Simulation summary

h-BN (P63/mmc), C on B's site next to C on N's site, at the measured lattice, charge -1, spin 1/2, about C2v symmetry, nucleus: B with 2 N at 1.46 to 1.47 Å and 1 C at 1.48 Å, 2.51 Å from the atom with the most spin, mean of 2 alike by r2SCAN on HSE06 geometries → ¹¹B nuclear quadrupole coupling eQV_zz/h 3.48 MHz, atomic spin population (Voronoi partitioning) 0.068 electrons